crystal & system & theory & remark & mean length of the bonds involved in the stretch [Å] \\
\hline
a-SiO2 terminated by OH at an areal density of 4.1 nm⁻² & band of the Hf-Cl stretch of Cl bonded to Hf (mixed with the torsion of OH bonded to Si; one mode per cell) at the reacting site before the step O-H* + O-HfCl3* → (O)2HfCl2* + HCl (earlier: HfCl4 binds at O-H and loses Cl as HCl), computational cell 1.5 nm² in area & GGA-PBEsol & one small patch, and a learned potential made the glass & 2.298 \\
otherwise clean Si(001)-2×1 & band of the Ge-Cl stretch of Cl bonded to Ge (one mode per cell) at the reacting site before the step Cl* + H* → HCl(g) (at the two atoms of one dimer (Ge-Cl and Ge-H)), 2.4 nm² cell & rev-vdW-DF2 & - & 2.210 \\
β-phase Si3N4 (0001) surface with areal densities of 6.0 NH2/nm² and 6.0 NH/nm² & band of the antisymmetric N-H stretch of NH2 bonded to Si (2 modes per cell) at the reacting site after the step N-H* + Hf(NMe2)4 → N-Hf(NMe2)3* + HNMe2, computational cell 1.5 nm² in area & GGA-PBEsol & the product may have lower forms & 1.023 \\
OH-terminated α-Al2O3(0001) with 5.1 terminal OH nm⁻² and 5.1 bridging OH nm⁻² & band of the O-H stretch of OH bonded to Al (7 modes per cell), computational cell 1.4 nm² in area & GGA-PBEsol & - & 0.967 \\